r2SCAN meta-GGA run on Mn2Rh [Cmcm, No. 63] finished: colour CIELAB (L*) = 81, colour CIELAB (a*) = 2, colour CIELAB (b*) = 1, colour CIELAB (C*) = 3
r2SCAN+rVV10 shifted to the HSE06 gap run on C5H12CdCl3N [Cc, No. 9] finished: onset of direct absorption at 1 per μm = 6.02 eV, computed onset above band gap = 0.36 eV, onset of direct absorption at 10 per μm = 6.25 eV, direct absorption at 589 nm = 0.00 per μm, efficiency of an ideal solar cell 0.5 μm thick by direct absorption = 0.0 %
r2SCAN+rVV10 run on C6H10O [P212121, No. 19] finished: electron mass (along b) = 3.6 m_e, electron mass (along c) = 16 m_e, electron mass (along a) = 32 m_e
r2SCAN+U run on Ba2UNbO6 [C2/m, No. 12] finished: electrons per atom (filled shells, Ba 5p) = 5.9, band centre from the Fermi level (filled shells, Ba 5p) = -14.58 eV, electrons per atom (filled shells, U 6d) = 1.6, band centre from the Fermi level (filled shells, U 6d) = -6.12 eV, electrons per atom (filled shells, U 5f) = 2.8, band centre from the Fermi level (filled shells, U 5f) = -2.29 eV
r2SCAN meta-GGA run on DyPt3B [P4mm, No. 99] finished: unscreened plasma energy of free electrons = 4.24 eV, least unscreened plasma energy over polarisations = 4.08 eV, lowest plasmon = 8.54 eV, sunlight absorbed by an opaque piece = 41 %, daylight through a 10 nm film = 15 %, width of hyperbolic range = 0.00 eV
r2SCAN meta-GGA run on MoCrIr2 [P4/mmm, No. 123] finished: nearest neighbours (Cr–Ir) = 2.69 Å, nearest neighbours (Mo–Ir) = 2.73 Å
r2SCAN meta-GGA run on CrVS3 [R-3, No. 148] finished: electron density of states mass = 4.0 m_e, effective density of conduction states at 300 K = 2e+20 per cm³, distance to the next conduction band of its spin = 0.15 eV, hole mass = 2.0 m_e, hole density of states mass = 5.1 m_e, effective density of valence states at 300 K = 2.9e+20 per cm³
r2SCAN meta-GGA run on HfTi2Fe9 [R-3m, No. 166] finished: quadrupole coupling size (Ti) = 1.82 MHz, highest NQR line (Ti) = 0.391 MHz